Computed values

At the DFT-r2SCAN level, an O atom (bonded to 1 In, 1 Ga and 1 Zn; to 2 In, 1 Ga and 1 Zn without the defect; 3.05 Å from the defect) at interstitial H (charge -1; as a hydroxyl; nearest metals Zn at 2.3 Å, Zn at 2.5 Å, Zn at 2.6 Å, In at 2.7 Å and Ga at 3.3 Å) in non-crystalline InGaZnO4 (remark: such values missed their lab check; a learned potential made the glass; it may ionize in a larger cell; metals trap two of the electrons, and in HSE06 such forms are almost never as stable as charge +1) shows a ¹⁷O quadrupolar coupling constant C_Q of 5.15 MHz and a η (EFG) of 0.56.